* clean Ru(101̄0) surface versus an a-SiO₂ surface with 4.1 OH groups per nm², initial uptake of HfCl4 with no inhibitor, at 10 Pa precursor: transition-state theory on optB88-vdW//r2SCAN+rVV10 (no better than guessing on published processes) (remark: r2SCAN+rVV10 missed its lab check on sticking probabilities; first steps on ideal surfaces, not a film's selectivity; one patch of a glass that a learned potential made; the slab has a lower form; this approach missed its lab check on selectivity; uptake on Ru(10-10) may be too high) log10 of the uptake rate on Ru(10-10) over that on SiO2 (150 °C) 0.0, log10 of the uptake rate on Ru(10-10) over that on SiO2 (250 °C) 0.0, log10 of the uptake rate on Ru(10-10) over that on SiO2 (350 °C) 0.1